Computed values

TaNbC₂ (R3̄m) by r2SCAN+rVV10 => calculated density 11.11 g/cc, energy above the lowest-energy combination of other phases 18 meV/atom, crystal binding energy relative to isolated atoms 8.33 eV/atom, electronic density of states at the Fermi level N(E_F) 0.33 per eV per atom